Simulation summary

HfZrO$_{4}$ (Pc, No. 7), Al–La defect pair (Al$_{Zr}$–La$_{Zr}$), atomically ordered alloy, global-minimum geometry for each charge state q
functional: HSE
remark: not checked against measurements
relaxation volume at charge -2, Fermi level at the top of the valence band: 9.4 Å^3
relaxation volume for q = -2, E$_{F}$ at the CBM: 6.0 Å^3
∂E^f/∂ε$_{biax}$, (001) plane, tensile ε > 0, q = -2, E$_{F}$ = VBM: -149 meV/%
slope of defect formation energy vs. tensile strain, uniaxial stress along [100], charge -2, Fermi level at the valence band edge: -1 meV/%

theta-Al$_{2}$O$_{3}$ (C2/m, No. 12), N–Si defect pair (N$_{O}$–Si$_{Al}$), ground-state configuration in each charge state
functional: HSE
remark: not checked against measurements
relaxation volume of the defect with charge 0: -0.5 Å^3
rate of change of formation energy with (001) in-plane biaxial tensile strain at charge 0: -14 meV/%
strain derivative of the defect formation energy under uniaxial tension along [100], charge state 0: -30 meV/%

Si, Pt–Zn defect pair (Pt$_{Si}$–Zn$_{Si}$), ground-state configuration in each charge state
functional: DD-r²SCAN
relaxation volume of the defect with charge 0: -2.0 Å^3
rate of change of formation energy with (001) in-plane biaxial tensile strain at charge 0: 15 meV/%
dE_f/dε for uniaxial stress ∥ [110] (ε > 0 in tension, q = 0, min. over orientations): -10 meV/%
highest slope of formation energy vs. tensile strain among defect orientations, uniaxial stress along [110], charge 0: 24 meV/%

VSi2 (P6222), interstitial Br, most stable site, Br takes a site of Si and pushes that atom out, Br next to 5 V and 9 Si, host Si displaced off the lattice sites
functional: r²SCAN
remark: rough, from a coarse k-mesh
V$_{rel}$: 27.8 Å^3

orthorhombic Al$_{6}$Re (Cmcm, No. 63), O–vacancy defect pair (O$_{i}$–V$_{Al}$), 8e-site Al vacancy
functional: r²SCAN
remark: probably only metastable against splitting into two defects
ΔV$_{rel}$, 224-site supercell: 3.2 Å^3
shortest defect–Al distance: 1.77 Å
offset of the O atom from the centre of the vacant lattice site: 1.54 Å

4H-SiC, As–Si defect pair (As$_{Si}$–Si$_{C}$), ground-state configuration in each charge state
functional: r²SCAN
remark: not checked against measurements
relaxation volume at charge -1, Fermi level at the top of the valence band: 20.8 Å^3
relaxation volume for q = -1, E$_{F}$ at the CBM: 20.4 Å^3
∂E^f/∂ε$_{biax}$, (001) plane, tensile ε > 0, q = -1, E$_{F}$ = VBM: -429 meV/%
dE_f/dε for uniaxial stress ∥ [100] (ε > 0 in tension, q = -1, E$_{F}$ = E$_{VBM}$, min. over orientations): -248 meV/%
formation energy change per unit tensile strain under [100] uniaxial stress, highest value over orientations, q = -1, E$_{F}$ at the valence band maximum: -133 meV/%

rutile SnO$_{2}$, interstitial vanadium, in the lowest-lying minimum on its diffusion path
functional: GGA-PBEsol
remark: not checked against measurements
relaxation volume at charge +4, Fermi level at the top of the valence band: 11.2 Å^3
relaxation volume for q = +4, E$_{F}$ at the CBM: 45.6 Å^3

rhombohedral LaAlO$_{3}$, F–N defect pair (F$_{O}$–N$_{O}$), ground-state configuration in each charge state
functional: DD-r²SCAN
remark: rough, as the host's stress is far from linear; not checked against measurements
relaxation volume at charge +1, Fermi level at the top of the valence band: 3.4 Å^3
relaxation volume for q = +1, E$_{F}$ at the CBM: 2.0 Å^3

InP, In-site Re (Re$_{In}$), ground-state configuration in each charge state
functional: HSE
relaxation volume of the defect with charge 0: -14.7 Å^3
rate of change of formation energy with (001) in-plane biaxial tensile strain at charge 0: 59 meV/%
strain derivative of the defect formation energy under uniaxial tension along [110], charge state 0: 29 meV/%

C-type Y$_{2}$O$_{3}$, Ca–Zr defect pair (Ca$_{Y}$–Zr$_{Y}$), ground-state configuration in each charge state
functional: HSE
remark: not checked against measurements
relaxation volume of the defect with charge 0: -5.1 Å^3
biaxial strain coefficient of the defect formation energy ((001) plane, tensile positive), lowest value over all orientations, charge state 0: 43 meV/%
maximum dE_f/dε over defect orientations for biaxial tensile strain in the (001) plane, charge state 0: 56 meV/%
dE_f/dε for uniaxial stress ∥ [110] (ε > 0 in tension, q = 0, min. over orientations): 3 meV/%
highest slope of formation energy vs. tensile strain among defect orientations, uniaxial stress along [110], charge 0: 36 meV/%

GaAs, interstitial Ir (Ir$_{i}$), ground-state configuration in each charge state
functional: DD-r²SCAN
relaxation volume at charge -1, Fermi level at the top of the valence band: 17.7 Å^3
relaxation volume for q = -1, E$_{F}$ at the CBM: -0.4 Å^3
biaxial strain coefficient of the defect formation energy ((001) plane, tensile positive), lowest value over all orientations, charge state -1, Fermi energy at the valence-band edge: -109 meV/%
biaxial strain coefficient of the defect formation energy ((001) plane, tensile positive), highest value over all orientations, charge state -1, Fermi energy at the valence-band edge: -67 meV/%
dE_f/dε for uniaxial stress ∥ [110] (ε > 0 in tension, q = -1, E$_{F}$ = E$_{VBM}$, min. over orientations): -59 meV/%
formation energy change per unit tensile strain under [110] uniaxial stress, highest value over orientations, q = -1, E$_{F}$ at the valence band maximum: -33 meV/%

GaN, As–Li defect pair (As$_{N}$–Li$_{Ga}$), ground-state configuration in each charge state
functional: DD-r²SCAN
remark: not checked against measurements
relaxation volume at charge -2, Fermi level at the top of the valence band: 16.0 Å^3
relaxation volume for q = -2, E$_{F}$ at the CBM: 3.9 Å^3
∂E^f/∂ε$_{biax}$, (001) plane, tensile ε > 0, q = -2, E$_{F}$ = VBM: -287 meV/%
slope of defect formation energy vs. tensile strain, uniaxial stress along [100], charge -2, Fermi level at the valence band edge: -97 meV/%

GaP, N–Zn defect pair (N$_{P}$–Zn$_{Ga}$), ground-state configuration in each charge state
functional: DD-r²SCAN
remark: not checked against measurements
relaxation volume at charge -1, Fermi level at the top of the valence band: -22.1 Å^3
relaxation volume for q = -1, E$_{F}$ at the CBM: -19.2 Å^3
∂E^f/∂ε$_{biax}$, (001) plane, tensile ε > 0, q = -1, E$_{F}$ = VBM: 143 meV/%
dE_f/dε for uniaxial stress ∥ [110] (ε > 0 in tension, q = -1, E$_{F}$ = E$_{VBM}$, min. over orientations): 66 meV/%
formation energy change per unit tensile strain under [110] uniaxial stress, highest value over orientations, q = -1, E$_{F}$ at the valence band maximum: 74 meV/%

diamond (C), interstitial Mo (Mo$_{i}$), in the lowest-lying minimum on its diffusion path
functional: HSE
remark: the same calculation in r2SCAN missed its lab check
relaxation volume of the defect with charge 0: 22.3 Å^3

β-Ga2O3 (C2/m), F on O's site next to Zn on Ga's site, in its lowest form at each charge
functional: HSE
remark: not checked against measurements
relaxation volume of the defect with charge 0: 3.1 Å^3
rate of change of formation energy with (001) in-plane biaxial tensile strain at charge 0: -48 meV/%
strain derivative of the defect formation energy under uniaxial tension along [100], charge state 0: 0 meV/%

cubic Mo$_{3}$Si (Pm$\bar{3}$n, No. 223), interstitial He (He$_{i}$), another low-energy site, He coordinated by 3 Mo and 1 Si, 1.66 Å from the closest ideal Si lattice site
functional: r²SCAN
remark: rough, from a coarse k-mesh
V$_{rel}$: 7.5 Å^3

AuAl2 (Fm-3m), interstitial P, most stable site, P takes a site of Au and pushes that atom out, P next to 8 Al, host Au displaced off the lattice sites
functional: r²SCAN
remark: rough, from a coarse k-mesh
V$_{rel}$: 6.2 Å^3

CdTe, Cd-site Sn (Sn$_{Cd}$), ground-state configuration in each charge state
functional: HSE
remark: not checked against measurements
relaxation volume at charge +1, Fermi level at the top of the valence band: 16.6 Å^3
relaxation volume for q = +1, E$_{F}$ at the CBM: 30.4 Å^3
∂E^f/∂ε$_{biax}$, (001) plane, tensile ε > 0, q = +1, E$_{F}$ = VBM: -29 meV/%
slope of defect formation energy vs. tensile strain, uniaxial stress along [110], charge +1, Fermi level at the valence band edge: -14 meV/%

bromellite (BeO), Li–Li defect pair (Li$_{Be}$–Li$_{Be}$), ground-state configuration in each charge state
functional: r²SCAN
remark: not checked against measurements
relaxation volume at charge -1, Fermi level at the top of the valence band: 9.6 Å^3
relaxation volume for q = -1, E$_{F}$ at the CBM: 1.7 Å^3
∂E^f/∂ε$_{biax}$, (001) plane, tensile ε > 0, q = -1, E$_{F}$ = VBM: -345 meV/%
dE_f/dε for uniaxial stress ∥ [100] (ε > 0 in tension, q = -1, E$_{F}$ = E$_{VBM}$, min. over orientations): -135 meV/%
formation energy change per unit tensile strain under [100] uniaxial stress, highest value over orientations, q = -1, E$_{F}$ at the valence band maximum: -127 meV/%

hexagonal Os (P6$_{3}$/mmc, No. 194), C trapped at a vacancy, C coordinated by 5 Os
functional: r²SCAN
remark: rough, from a coarse k-mesh
V$_{rel}$: 1.4 Å^3

zircon-type HfSiO$_{4}$, Al–Si defect pair (Al$_{Si}$–Si$_{Hf}$), ground-state configuration in each charge state
functional: r²SCAN
remark: not checked against measurements
relaxation volume at charge -2, Fermi level at the top of the valence band: 8.5 Å^3
relaxation volume for q = -2, E$_{F}$ at the CBM: 0.6 Å^3

AlN, Hf–Mg defect pair (Hf$_{Al}$–Mg$_{Al}$), ground-state configuration in each charge state
functional: HSE
remark: not checked against measurements
relaxation volume of the defect with charge 0: 12.1 Å^3
rate of change of formation energy with (001) in-plane biaxial tensile strain at charge 0: -334 meV/%
dE_f/dε for uniaxial stress ∥ [100] (ε > 0 in tension, q = 0, min. over orientations): -127 meV/%
highest slope of formation energy vs. tensile strain among defect orientations, uniaxial stress along [100], charge 0: -115 meV/%

beta-Si3N4 (P63/m), C on Si's site next to a vacancy of Si, in its lowest form at each charge
functional: DD-r²SCAN
remark: the spin is unsure; not checked against measurements
relaxation volume of the defect with charge 0: -1.6 Å^3

α-quartz SiO2 (P3221), Mg on Si's site next to interstitial Na, in its lowest form at each charge
functional: r²SCAN
remark: depends on the cell's size; not checked against measurements
relaxation volume of the defect with charge 0: 34.0 Å^3

monoclinic ZrO$_{2}$, Ta–vacancy defect pair (Ta$_{Zr}$–V$_{O}$), ground-state configuration in each charge state
functional: DD-r²SCAN
remark: not checked against measurements
relaxation volume of the defect with charge 0: -4.6 Å^3

sphalerite (ZnS), Al–Al defect pair (Al$_{Zn}$–Al$_{Zn}$), ground-state configuration in each charge state
functional: HSE
remark: not checked against measurements
relaxation volume of the defect with charge 0: 0.8 Å^3
biaxial strain coefficient of the defect formation energy ((001) plane, tensile positive), lowest value over all orientations, charge state 0: -15 meV/%
maximum dE_f/dε over defect orientations for biaxial tensile strain in the (001) plane, charge state 0: 21 meV/%
dE_f/dε for uniaxial stress ∥ [110] (ε > 0 in tension, q = 0, min. over orientations): -17 meV/%
highest slope of formation energy vs. tensile strain among defect orientations, uniaxial stress along [110], charge 0: 22 meV/%

ZnO, interstitial Pt (Pt$_{i}$), in the lowest-lying minimum on its diffusion path
functional: r²SCAN
remark: a rival form or path lies close; not checked against measurements
relaxation volume at charge +1, Fermi level at the top of the valence band: 22.1 Å^3
relaxation volume for q = +1, E$_{F}$ at the CBM: 23.8 Å^3

RhAl (Pm-3m), S trapped at a vacancy of Rh, S next to 8 Al and 5 Rh
functional: r²SCAN
remark: rough, from a coarse k-mesh
V$_{rel}$: 6.0 Å^3

rutile GeO$_{2}$ (P4$_{2}$/mnm, No. 136), Ga–Si defect pair (Ga$_{Ge}$–Si$_{Ge}$), ground-state configuration in each charge state
functional: HSE
remark: not checked against measurements
relaxation volume at charge -1, Fermi level at the top of the valence band: -1.6 Å^3
relaxation volume for q = -1, E$_{F}$ at the CBM: -10.1 Å^3
∂E^f/∂ε$_{biax}$, (001) plane, tensile ε > 0, q = -1, E$_{F}$ = VBM: 21 meV/%
slope of defect formation energy vs. tensile strain, uniaxial stress along [100], charge -1, Fermi level at the valence band edge: 6 meV/%

zinc-blende AlAs (F-43m), interstitial Au, in the lowest form on its migration path
functional: HSE
remark: a rival form or path lies close; not checked against measurements
relaxation volume at charge +1, Fermi level at the top of the valence band: 18.5 Å^3
relaxation volume for q = +1, E$_{F}$ at the CBM: 15.1 Å^3

ferroelectric orthorhombic HfO$_{2}$, C–Sr defect pair (C$_{O}$–Sr$_{Hf}$), ground-state configuration in each charge state
functional: DD-r²SCAN
remark: not checked against measurements
relaxation volume of the defect with charge 0: 14.0 Å^3
rate of change of formation energy with (001) in-plane biaxial tensile strain at charge 0: -170 meV/%
strain derivative of the defect formation energy under uniaxial tension along [100], charge state 0: -36 meV/%

MgO, Ga–Ti defect pair (Ga$_{Mg}$–Ti$_{Mg}$), ground-state configuration in each charge state
functional: HSE
remark: the pair may not be bound; not checked against measurements
relaxation volume at charge +2, Fermi level at the top of the valence band: 3.0 Å^3
relaxation volume for q = +2, E$_{F}$ at the CBM: 23.7 Å^3